Calculated properties

Compound & Case & Theory & Remark & Result \\
\hline
conversion of [TiO(H$_2$O)$_5$]²⁺ to [TiO(C$_2$H$_6$O$_2$)(H$_2$O)$_3$]²⁺ in water with uptake of one C$_2$H$_6$O$_2$ and loss of 2 H$_2$O & ligand, in any protonation state: ethylene glycol & ωB97M-V/C-PCM//B3LYP-D4 with no outer waters & not checked against measurements, and ωB97M-V/SMD's mean absolute error on binding constants is 9.3 log units & log_10 K (25 °C) 1.8 \\
Zr(OH)$_4$(H$_2$O)$_2$ + C$_5$H$_2$F$_6$O$_2$ = Zr(C$_5$HF$_6$O$_2$)(OH)$_3$(H$_2$O) + 2 H$_2$O (aqueous) & ligand, in any protonation state: hexafluoroacetylacetonate & ωB97M-V/C-PCM//B3LYP-D4 with no outer waters & not checked against measurements, and ωB97M-V/SMD's mean absolute error on binding constants is 9.3 log units & log_10 K (25 °C) 10.4 \\
uptake of one C$_2$H$_4$O$_3$ by [TaO(OH)$_4$(H$_2$O)]⁻ in water, releasing 2 H$_2$O and forming [Ta(C$_2$H$_2$O$_3$)(OH)$_4$]⁻ & ligand, in any protonation state: glycolate & ωB97M-V/SMD//B3LYP-D4 with 12 explicit outer waters & not checked against measurements, and ωB97M-V/SMD's mean absolute error on binding constants is 2.5 log units & log_10 K (25 °C) 9.4; standard molar Gibbs energy of reaction at 25 °C -53.6 kJ mol⁻¹ \\
Hf(OH)$_4$(H$_2$O)$_2$ + C$_6$H$_9$N$_3$O$_2$ = Hf(C$_6$H$_8$N$_3$O$_2$)(OH)$_3$(H$_2$O) + 2 H$_2$O (aqueous) & ligand, in any protonation state: L-histidinate & PBE0-D3(BJ)/SMD//B3LYP-D4 with no outer waters & not checked against measurements, and ωB97M-V/SMD's mean absolute error on binding constants is 9.3 log units & log_10 K (25 °C) 6.7 \\
reaction of [Hf(C$_5$H$_7$O$_2$)(OH)$_3$(H$_2$O)] with C$_5$H$_8$O$_2$ in water to give [Hf(C$_5$H$_7$O$_2$)$_2$(OH)$_2$(H$_2$O)] and H$_2$O & ligand, in any protonation state: acetylacetonate & r2SCAN-D4/SMD//B3LYP-D4 with no outer waters & not checked against measurements, and ωB97M-V/SMD's mean absolute error on binding constants is 9.3 log units & log_10 K (25 °C) 5.2 \\
ligand-exchange equilibrium [MoO$_2$(C$_2$H$_2$O$_4$)(C$_2$O$_4$)(OH)]⁻ + C$_2$H$_2$O$_4$ ⇌ [MoO$_2$(C$_2$HO$_4$)(C$_2$H$_2$O$_4$)(C$_2$O$_4$)]⁻ + H$_2$O in water & ligand, in any protonation state: oxalate & ωB97M-V/C-PCM//B3LYP-D4 with no outer waters & not checked against measurements, and ωB97M-V/SMD's mean absolute error on binding constants is 9.3 log units & log_10 K (25 °C) -2.5 \\
Hf(OH)$_4$(H$_2$O)$_2$ + C$_5$H$_2$F$_6$O$_2$ = Hf(C$_5$HF$_6$O$_2$)(OH)$_3$(H$_2$O) + 2 H$_2$O (aqueous) & ligand, in any protonation state: hexafluoroacetylacetonate & r2SCAN-D4/SMD//B3LYP-D4 with no outer waters & not checked against measurements, and ωB97M-V/SMD's mean absolute error on binding constants is 9.3 log units & log_10 K (25 °C) 10.4 \\
Pt(OH)$_4$(H$_2$O)$_2$ + C$_2$H$_7$NO = Pt(C$_2$H$_6$NO)(OH)$_3$(H$_2$O) + 2 H$_2$O (aqueous) & ligand, in any protonation state: ethanolamine & PBE0-D3(BJ)/SMD//B3LYP-D4 with 12 explicit outer waters & not checked against measurements, and ωB97M-V/SMD's mean absolute error on binding constants is 2.5 log units & log_10 K (25 °C) 14.4 \\
Hf(OH)$_4$(H$_2$O)$_2$ + C$_6$H$_{13}$NO$_4$ = Hf(C$_6$H$_{10}$NO$_4$)(OH)(H$_2$O)$_2$ + 3 H$_2$O (aqueous) & ligand, in any protonation state: bicinate & r2SCAN-D4/SMD//B3LYP-D4 with 12 explicit outer waters & not checked against measurements, and ωB97M-V/SMD's mean absolute error on binding constants is 2.5 log units & log_10 K (25 °C) 7.3 \\
Zr(OH)$_4$(H$_2$O)$_2$ + C$_6$H$_5$NO$_2$ = Zr(C$_6$H$_4$NO$_2$)(OH)$_3$(H$_2$O) + 2 H$_2$O (aqueous) & ligand, in any protonation state: picolinate & DLPNO-CCSD(T)/CBS//B3LYP-D4 plus ωB97M-V/SMD solvation with no outer waters & not checked against measurements, and ωB97M-V/SMD's mean absolute error on binding constants is 9.3 log units & log_10 K (25 °C) 10.6 \\
uptake of one C$_4$H$_6$O$_6$ by [TeO(OH)$_5$]⁻ in water, releasing 2 H$_2$O and forming [Te(C$_4$H$_3$O$_6$)(OH)$_4$]⁻ & ligand, in any protonation state: L-tartrate & ωB97M-V/SMD//B3LYP-D4 with 12 explicit outer waters plus a DLPNO-CCSD(T) correction found without them & not checked against measurements, and ωB97M-V/SMD's mean absolute error on binding constants is 2.5 log units & log_10 K (25 °C) 5.4 \\
the aqueous equilibrium [SiO2(OH)2]²⁻ + C6H6O3 ⇌ [SiO2(C6H5O3)(OH)]²⁻ + H2O & ligand, in any protonation state: maltolate & ωB97M-V/SMD//B3LYP-D4 with 12 explicit outer waters plus a DLPNO-CCSD(T) correction found without them & not checked against measurements, and ωB97M-V/SMD's mean absolute error on binding constants is 2.5 log units; a structure keeps a stray imaginary mode & log_10 K (25 °C) 1.2 \\
reaction of [CrO$_2$(OH)$_2$] with C$_2$H$_5$NO$_2$ in water to give [CrO$_3$(C$_2$H$_5$NO$_2$)] and H$_2$O & ligand, in any protonation state: glycinate & LC-ωPBE-D3(BJ)/SMD//B3LYP-D4 with no outer waters & not checked against measurements, and ωB97M-V/SMD's mean absolute error on binding constants is 9.3 log units & log_10 K (25 °C) 3.0 \\
reaction of [WO$_2$(C$_2$HO$_4$)(C$_2$H$_2$O$_4$)(OH)(H$_2$O)] with C$_2$H$_2$O$_4$ in water to give [WO$_2$(C$_2$HO$_4$)$_2$(C$_2$H$_2$O$_4$)(H$_2$O)] and H$_2$O & ligand, in any protonation state: oxalate & r2SCAN-D4/SMD//B3LYP-D4 with 12 explicit outer waters & not checked against measurements, and ωB97M-V/SMD's mean absolute error on binding constants is 2.5 log units; a species may have a lower form & log_10 K (25 °C) -3.3 \\
Hf(OH)$_4$(H$_2$O)$_2$ + C$_7$H$_5$NO$_4$ = Hf(C$_7$H$_3$NO$_4$)(OH)$_2$(H$_2$O)$_2$ + 2 H$_2$O (aqueous) & ligand, in any protonation state: dipicolinate & LC-ωPBE-D3(BJ)/SMD//B3LYP-D4 with no outer waters & not checked against measurements, and ωB97M-V/SMD's mean absolute error on binding constants is 9.3 log units & log_10 K (25 °C) 20.2 \\
[Hf(OH)$_2$(H$_2$O)$_6$]²⁺(aq) + C$_2$H$_6$O$_2$(aq) ⇌ [Hf(C$_2$H$_5$O$_2$)(OH)(H$_2$O)$_6$]²⁺(aq) + H$_2$O & ligand, in any protonation state: ethylene glycol & LC-ωPBE-D3(BJ)/SMD//B3LYP-D4 with no outer waters & not checked against measurements, and ωB97M-V/SMD's mean absolute error on binding constants is 9.3 log units & log_10 K (25 °C) 0.2 \\
uptake of one C$_6$H$_8$O$_7$ by [B(OH)$_4$]⁻ in water, releasing 3 H$_2$O and forming [B(C$_6$H$_5$O$_7$)(OH)]⁻ & ligand, in any protonation state: citrate & PBE0-D3(BJ)/SMD//B3LYP-D4 with no outer waters & not checked against measurements, and ωB97M-V/SMD's mean absolute error on binding constants is 9.3 log units & log_10 K (25 °C) 16.4 \\
uptake of one C$_2$H$_5$NO$_2$ by [TeO(C$_2$H$_4$NO$_2$)(OH)$_4$]⁻ in water, releasing 2 H$_2$O and forming [TeO$_2$(C$_2$H$_4$NO$_2$)$_2$(OH)]⁻ & ligand, in any protonation state: glycinate & r2SCAN-D4/SMD//B3LYP-D4 with no outer waters & not checked against measurements, and ωB97M-V/SMD's mean absolute error on binding constants is 9.3 log units & log_10 K (25 °C) -6.8 \\
the aqueous equilibrium [Ge(C2H4NO2)(OH)5]²⁻ + C2H5NO2 ⇌ [Ge(C2H4NO2)2(OH)4]²⁻ + H2O & ligand, in any protonation state: glycinate & PBE0-D3(BJ)/SMD//B3LYP-D4 with no outer waters & not checked against measurements, and ωB97M-V/SMD's mean absolute error on binding constants is 9.3 log units & log_10 K (25 °C) 2.3 \\
aqueous equilibrium [Sb(OH)3] + Br⁻ + H⁺ ⇌ [SbBr(OH)2(H2O)] & - & ωB97M-V/SMD//B3LYP-D4 with 12 explicit outer waters & not checked against measurements, and ωB97M-V/SMD's mean absolute error on binding constants is 2.5 log units & log_10 K (25 °C) 0.2; standard molar Gibbs energy of reaction at 25 °C -1.4 kJ mol⁻¹ \\
the aqueous equilibrium [Pt(OH)4(H2O)2] + HSO4⁻ + H⁺ ⇌ [Pt(SO4)(OH)2(H2O)3] + H2O & ligand, in any protonation state: sulfate & ωB97M-V/C-PCM//B3LYP-D4 with no outer waters and a literature proton hydration energy & not checked against measurements, and ωB97M-V/SMD's mean absolute error on binding constants is 9.3 log units & log_10 K (25 °C) 4.3 \\
Ru(OH)$_4$(H$_2$O)$_2$ + C$_4$H$_6$O$_6$ = Ru(C$_4$H$_3$O$_6$)(OH)(H$_2$O)$_2$ + 3 H$_2$O (aqueous) & ligand, in any protonation state: L-tartrate & ωB97M-V/C-PCM//B3LYP-D4 with no outer waters & not checked against measurements, and ωB97M-V/SMD's mean absolute error on binding constants is 9.3 log units & log_10 K (25 °C) 12.6 \\
the aqueous equilibrium [Hf(C6H4O2)(OH)2(H2O)2] + C6H6O2 ⇌ [Hf(C6H4O2)2(H2O)3] + H2O & ligand, in any protonation state: catecholate & r2SCAN-D4/SMD//B3LYP-D4 with no outer waters & not checked against measurements, and ωB97M-V/SMD's mean absolute error on binding constants is 9.3 log units & log_10 K (25 °C) 3.1 \\
the aqueous equilibrium [WO(OH)3(H2O)2] + H4SiO4 ⇌ [WO(H3SiO4)(OH)2(H2O)2] + H2O & ligand, in any protonation state: silicate & ωB97M-V/C-PCM//B3LYP-D4 with no outer waters & not checked against measurements, and ωB97M-V/SMD's mean absolute error on binding constants is 9.3 log units & log_10 K (25 °C) 3.0 \\
Zr(OH)$_4$(H$_2$O)$_2$ + C$_4$H$_6$O$_5$ = Zr(C$_4$H$_4$O$_5$)(OH)$_2$(H$_2$O)$_2$ + 2 H$_2$O (aqueous) & ligand, in any protonation state: L-malate & PBE0-D3(BJ)/SMD//B3LYP-D4 with no outer waters & not checked against measurements, and ωB97M-V/SMD's mean absolute error on binding constants is 9.3 log units & log_10 K (25 °C) 9.9 \\